Computed values

We ran SCAN on C6 Ge1 Si5 [No. 156] (remark: doubtful: it includes the strain energy of another functional's geometry) and found that its formation energy is -0.2 eV per atom.